First-principles data

Q: What does BEEF-vdW give for tetragonal YPt3P in No. 107?
A: The DOS within ~0.2 eV of EF is 0.421 states/eV per atom.

Task: estimate the GGA-PBEsol result for cubic TiAl3.
Answer: DOS within ~0.2 eV of EF 0.591 states/eV per atom, average vF 5.204 10⁵ m/s, intraband plasma frequency ωp (isotropic average) 5.996 eV and direction-averaged resistivity scaling figure of merit (ρ0λ) 9.103 10⁻¹⁶ Ω m²

Task: estimate the GGA-PBEsol result for trigonal KLiHgF6 in No. 149.
Answer: DOS within ~0.2 eV of EF 1.131 states/eV per atom

Q: What does r2SCAN meta-GGA give for rhombohedral Ge3C in No. 160 (-1.5% [11-20] uniaxial strain) (remark: doubtful: the average over energy may be far from the value at the Fermi level itself, and can even change the other way)?
A: The DOS within ~0.2 eV of EF is 0.116 states/eV per atom.

Task: estimate the HSE06 hybrid DFT result for trigonal ZnIr2Sn2 in No. 164.
Answer: DOS within ~0.2 eV of EF 0.294 states/eV per atom, G_Hill 61.87 GPa, E_Hill 164.8 GPa, elastic tensor component C11 227.6 GPa, elastic tensor component C12 127.2 GPa and elastic tensor component C13 116.5 GPa

Task: estimate the GGA-PBEsol result for orthorhombic Ta2Pd in No. 69.
Answer: DOS within ~0.2 eV of EF 0.751 states/eV per atom, average vF 4.629 10⁵ m/s, G_Hill 67.07 GPa, E_Hill 182.6 GPa, Poisson's ratio (Voigt–Reuss–Hill average) 0.361 and longitudinal sound velocity vl (polycrystalline) 4.425 km s⁻¹

Task: estimate the DFT-LDA result for Hf2GaO in R3m.
Answer: DOS within ~0.2 eV of EF 0.771 states/eV per atom and average vF 2.357 10⁵ m/s

Task: estimate the MS0 result for tetragonal Co2PdPt5 in No. 139.
Answer: DOS within ~0.2 eV of EF 1.437 states/eV per atom, spin polarization ratio near the Fermi energy -54.56 % and maximum local spin moment 2.264 Bohr magnetons

Task: estimate the r²SCAN+rVV10 result for tetragonal Pt8Ga in No. 139.
Answer: DOS within ~0.2 eV of EF 0.903 states/eV per atom

Task: estimate the GGA-PBEsol result for orthorhombic TiFe2Co2Au in No. 44 (biaxially strained by +2% in the (001) plane, cell otherwise fixed) (remark: doubtful).
Answer: DOS within ~0.2 eV of EF 0.779 states/eV per atom, spin polarization ratio near the Fermi energy -37.89 %, maximum local spin moment 2.261 Bohr magnetons, E_strain 12.62 meV/atom and average in-plane normal stress (+ tensile, − compressive) 7.758 GPa

Q: What does MS-PBEl give for TiMo2RuN2 in Imm2?
A: The DOS within ~0.2 eV of EF is 0.465 states/eV per atom.

Q: What does HISS give for orthorhombic Sc3GaO in No. 47?
A: The DOS within ~0.2 eV of EF is 0.371 states/eV per atom.

Task: estimate the PBEsol+D3(BJ) result for trigonal CaMgZn2Al2 in No. 164.
Answer: DOS within ~0.2 eV of EF 0.376 states/eV per atom

Q: What does GGA-PBEsol give for cubic Mn2CoGa in No. 216 (biaxially strained by +0.8% in the (111) plane) (remark: doubtful)?
A: The DOS within ~0.2 eV of EF is 0.303 states/eV per atom, the average vF is 1.727 10⁵ m/s, the spin polarization ratio near the Fermi energy is 79.43 %, the maximum local spin moment is 2.626 Bohr magnetons, the E_strain is 1.947 meV/atom and the average in-plane normal stress (+ tensile, − compressive) is 3.370 GPa.

Task: estimate the r²SCAN+rVV10 result for Ir7In in Fm-3m.
Answer: DOS within ~0.2 eV of EF 0.687 states/eV per atom

Q: What does GGA-PBEsol give for hexagonal Zr2S in No. 194 (+1.5% [0001] uniaxial strain, lateral dimensions fixed)?
A: The DOS within ~0.2 eV of EF is 0.478 states/eV per atom, the E_strain is 3.670 meV/atom and the uniaxial stress (tension positive) is 3.828 GPa.